First-principles data

formula & symmetry & system & theory & remark & result \\
\hline
gaseous ZnH(OH) & - & name: hydrido(hydroxo)zinc & ωB97M-V without VV10//ωB97X-D3(BJ) & not checked against measurements & mean static electronic polarisability 4.51 Å³ \\
dissociation of adsorbed MoCl₅ into MoCl₄* and Cl* on Si-terminated Mo₅Si₃(110) & - & - & optB88-vdW//rev-vdW-DF2 & this method puts whole depositions too far uphill; a bond is so stretched that an adsorbate may be little more than its pieces & ΔE of reaction with adsorbates at infinite separation -1.16 eV \\
CH₃CNHCH* → CH₃CNHC* + H* on Ru(0001) & - & - & r2SCAN+rVV10//rev-vdW-DF2 & the same calculation in rev-vdW-DF2 missed its lab check & forward activation barrier from the adsorbed reactant 0.32 eV \\
amorphous In-Ga-Zn-O (In:Ga:Zn = 1:2:1) & - & O atom (bonded to 1 Ga and 2 Zn; 2.47 Å from the defect) at an O vacancy holding two H (charge +2; as one H on metal and a hydroxyl; the missing O was bonded to 1 In, 2 Ga and 1 Zn; nearest metals Ga at 1.7 Å, Ga at 2.2 Å, In at 2.4 Å, Zn at 2.5 Å and Zn at 3.6 Å) & DFT-r2SCAN & such values missed their lab check; a learned potential made the glass & C_Q (e²qQ/h) of ¹⁷O 4.17 MHz; quadrupolar asymmetry parameter η_Q 0.12 \\
Ti₂Rh & I4/mmm, #139 & - & r2SCAN + Boltzmann transport & this method missed its lab check & phonon-limited electrical resistivity along a at 373 K 10.6 μΩ·cm; c-axis phonon-limited resistivity at 373 K 20.8 μΩ·cm; direction-averaged phonon-limited resistivity at 373 K 12.7 μΩ·cm \\
AlI_ads on copper (111) & - & - & detailed balance with unit sticking on optB88-vdW//rev-vdW-DF2 & the same calculation in rev-vdW-DF2 missed its lab check on binding energies & desorption rate constant at 200 °C, log10(k/s⁻¹) -6.5; desorption rate constant at 300 °C, log10(k/s⁻¹) -2.6; desorption rate constant at 400 °C, log10(k/s⁻¹) 0.1 \\
pseudomorphic W overlayer on Al(100) & - & - & RPBE & the same calculation in r2SCAN+rVV10 missed its lab check on wetting & per-atom energy of deposited monolayer 1 relative to the unstrained bulk metal (negative if the film wets the substrate) 1.45 eV; formation energy per atom of monolayer 2 relative to the unstrained bulk metal 0.54 eV; formation energy per atom of monolayer 3 relative to the unstrained bulk metal 0.47 eV; excess surface energy of the monolayer-covered substrate over the bare substrate, bulk-metal reference 2.82 J m⁻²; binding energy per atom of the first monolayer relative to free atoms (positive = bound) 6.20 eV; energy of the substrate-capped first monolayer relative to the uncapped overlayer, per film atom -0.93 eV \\
amorphous In-Ga-Zn-O (In:Ga:Zn = 1:3:6) & - & Zn atom (bonded to 3 O and 1 H; to 4 O without the defect; 1.84 Å from the defect) (the higher in shift of 2 such) at an O vacancy holding one H (charge +1; as H on metal; the missing O was bonded to 1 Ga and 3 Zn; nearest metals Zn at 1.7 Å, Zn at 1.9 Å, Zn at 2.2 Å, Ga at 2.9 Å and Zn at 2.9 Å) & DFT-r2SCAN & not checked against measurements; a learned potential made the glass; without the cell's charged background, about 0.2 eV higher per unit of positive charge; with the core hole its sign may differ & initial-state Zn 1s core-level binding energy shift relative to the Zn average in the defect-free film 0.68 eV; defect-induced initial-state shift in the Zn 1s binding energy of the same atom 0.55 eV \\
4-atom Rh cluster on α-cristobalite SiO₂(101) at 4.9 Cl nm⁻² & - & minimum-energy configuration found, non-reacted with the surface & DFT-PBEsol & the same calculation in r2SCAN+rVV10 missed its lab check; rests on an intact structure that is metastable against reacting with the surface & energy per atom to break the cluster up completely into isolated adatoms on the surface 1.38 eV; energy to remove one atom from the cluster as an isolated adatom 3.35 eV; E_f/atom, referenced to the bulk metal 3.04 eV; average binding energy per atom of the supported cluster, free-atom reference (positive = bound) 3.64 eV; fragmentation energy into adsorbed clusters of 2 and 2 atoms 3.96 eV \\
atomic N adsorbed on bare C54-TiSi2(001) & - & 0.64 adsorbates per nm² & optB88-vdW & may include a relaxation of the slab itself; the thin slab distorts; the surface is metastable, as it has a lower form & closest bonding distance of adsorbate N to surface Si 1.76 Å \\
aqueous oxidation of the Si-Si bond of SiH2(OH)-SiH2BH3⁻ (a cluster model of boron-doped silicon) by peracetic acid & - & concerted oxidation pathway, an alternative to the lowest one located, 3 additional explicit waters, etchant concentration 1 mol/L & ωB97M-V/SMD//B3LYP-D4 & this method missed its lab check & Gibbs free energy barrier at 25 °C (largest rise from the reactants or any preceding minimum) 104.1 kJ/mol \\
Cl substituting for Ni at the Σ3 (112)[1-10] symmetric tilt grain boundary in CsCl-type NiAl & - & most stable site, one solute atom per 0.80 nm² & DFT-r2SCAN & - & solute-to-nearest-Ni distance for the Cl solute 2.20 Å; solute-to-nearest-Al distance for the Cl solute 2.44 Å; Voronoi atomic volume of segregated Cl 13.7 Å³ \\
isolated system of one neutral aluminum atom and one neutral zirconium atom & - & lowest electronic state found, unrestricted calculation & scalar-relativistic MP2 & unlike r2SCAN's & excess of α over β electrons at an interatomic distance of 1.1 Å 1 \\
hydroxylated monoclinic HfO2(-111), with 2.3 terminal OH and 2.3 bridging OH per nm² & - & Cl atom (bonded to Hf of the surface; accepting an H bond from O) of reacted SiH3Cl (split into SiH3 (on Hf and O) and Cl (on Hf)), coverage 0.76 per nm² & HSE06 ΔSCF on r2SCAN+rVV10 geometries & its lab check passed, but had no case like this; other products may be lower & Cl 2p3/2 BE (vs. E_vac of the adsorbate-free surface, one-point calibration to experiment) 202.77 eV \\
Ga dangling bond back-bonded to three N atoms near the Al₂O₃/Al₀.₂₅Ga₀.₇₅N(0001) interface & - & 0.9 Å into the Al0.25Ga0.75N from interface 1, the Ga face, (0001), of Al0.25Ga0.75N against Al2O3, total charge 0, reaction: Ga• + H2O → Ga-OH + H & r2SCAN+rVV10 & one path at one site in one model; the released atom ends up bonded, not free; not checked against measurements & barrier height for the reverse reaction 0.49 eV \\
amorphous Al₂O₃ film surface with an areal OH density of 7.2/nm² & - & reaction O-H* + MoO2Cl2 → O-MoO2Cl* + HCl at a full inhibitor layer of pivalic acid (bound by tBuCOOH + OH* → C5H9O2* + H2O; 3.6 per nm²), lateral cell area: 1.11 nm² & r2SCAN+rVV10 & not checked against measurements; a higher saddle may lie on the way; from a constrained structure, not a true saddle; one patch of a glass that a learned potential made; the slab has a lower form; the true top may be higher & E_TS − E(separated reactants) 2.27 eV; activation barrier from the adsorbed state 2.59 eV \\